Crystal & Space group & System & Method & Remark & Total magnetic moment per atom [μB/atom] \\
\hline
C10H8Cl2CuI2N2 & P-1 & +1% uniaxial strain along [100] & rVV10 & - & 0.04 \\
ordered SrCuCrTe$_{0.5}$S$_{2.5}$ & Pm, monoclinic & - & SCAN+rVV10 & - & 0.50 \\
CrCuSr$_2$O$_3$S & Pmmn, orthorhombic & magnetic configuration: parallel & WC+U & - & 0.38 \\
Mn2Ru3Pt2Ni3 & P4/mmm & - & v2-sregTM & doubtful & 0.81 \\
Ti$_2$WO$_6$ & P-31m, trigonal & - & PBEsol+SOC & - & 0.17 \\
Gd2AgZn & P4/mmm & +1% biaxial strain in the (001) plane & optB88-vdW+U+SOC & - & 3.70 \\
In$_3$Cr$_2$Hf$_3$ & Immm, orthorhombic & AFM stacking of FM (010) layers & PBEsol & - & 0.00 \\
CoFeRu$_4$Sc$_6$ & P4/mmm, tetragonal & +1% uniaxial deformation along [100] & r2SCAN & - & 0.21 \\
SbTiO$_3$ & R3m, rhombohedral & - & MS2 & - & 0.20 \\
Fe$_4$VHf$_3$ & P4/mmm, tetragonal & - & PBEsol+SOC & - & 0.12 \\
VWTa$_2$Te$_8$ & P3m1, trigonal & -1.6% (0001) biaxial strain & r²SCAN+rVV10 & doubtful & 0.08 \\
Ni$_4$MnPtFe$_2$ & P4/mmm, tetragonal & - & HISS & - & 1.68 \\